Na2AgPSe4 (I-4) by r2SCAN+rVV10 => computed smallest valence-to-conduction band separation at the same k-point 1.27 eV
SrAg2SnSe2S2 (C2) by HSE06 hybrid DFT => computed smallest valence-to-conduction band separation at the same k-point 1.45 eV, computed energy gap including spin-orbit interaction 0.86 eV, computed spin-orbit-corrected direct band-gap energy 1.44 eV
Sr2NpVO6 (P2_1/c) by HSE06 hybrid DFT => computed smallest valence-to-conduction band separation at the same k-point 2.00 eV
Tl2Cu2ThTe4 (C2/m) by HSE06 hybrid DFT => computed smallest valence-to-conduction band separation at the same k-point 1.04 eV, computed energy gap including spin-orbit interaction 0.94 eV, computed spin-orbit-corrected direct band-gap energy 0.94 eV
Cs2UCl7 (C2/c) by r2SCAN+U => computed smallest valence-to-conduction band separation at the same k-point 1.29 eV, computed energy gap including spin-orbit interaction 1.10 eV
NaSr3TaO6 (R-3c) by GW (G0W0@r2SCAN) => computed smallest valence-to-conduction band separation at the same k-point 6.19 eV, Z_VBM 0.76, CBM quasiparticle weight Z 0.83, computed energy gap including spin-orbit interaction 6.18 eV, computed spin-orbit-corrected direct band-gap energy 6.18 eV
Fr2VS2 (Ibam) by HSE06 hybrid DFT => computed smallest valence-to-conduction band separation at the same k-point 1.42 eV, computed energy gap including spin-orbit interaction 1.43 eV
Al2SbTe4 (P4/nnc) by r2SCAN+rVV10 => computed smallest valence-to-conduction band separation at the same k-point 1.78 eV, computed energy gap including spin-orbit interaction 1.44 eV
C12H12CdI2N2 (C2/c) by HSE06 hybrid DFT => computed smallest valence-to-conduction band separation at the same k-point 3.28 eV, computed energy gap including spin-orbit interaction 3.00 eV, computed spin-orbit-corrected direct band-gap energy 3.06 eV
NaMoF4 (P2_1/c) by HSE06 hybrid DFT => computed smallest valence-to-conduction band separation at the same k-point 4.05 eV
Y4Hf3O12 (P-1) by HSE06 hybrid DFT => computed smallest valence-to-conduction band separation at the same k-point 6.13 eV, computed energy gap including spin-orbit interaction 6.11 eV, computed spin-orbit-corrected direct band-gap energy 6.12 eV
Sr3UN4 (P2/c) by r2SCAN meta-GGA => computed smallest valence-to-conduction band separation at the same k-point 1.57 eV, computed energy gap including spin-orbit interaction 1.24 eV
K2PtTe2 (Immm) by HSE06 hybrid DFT => computed smallest valence-to-conduction band separation at the same k-point 1.99 eV, computed energy gap including spin-orbit interaction 1.45 eV, computed spin-orbit-corrected direct band-gap energy 1.88 eV
ScHBrCl (P-6m2) by HSE06 hybrid DFT => computed smallest valence-to-conduction band separation at the same k-point 3.67 eV, computed energy gap including spin-orbit interaction 3.63 eV
C4H12ClP (P63mc) by HSE06 hybrid DFT => computed smallest valence-to-conduction band separation at the same k-point 6.25 eV, computed energy gap including spin-orbit interaction 6.19 eV
KTlIn2Cl4 (P2/m) by HSE06 hybrid DFT => computed smallest valence-to-conduction band separation at the same k-point 2.53 eV, computed energy gap including spin-orbit interaction 2.39 eV, computed spin-orbit-corrected direct band-gap energy 2.39 eV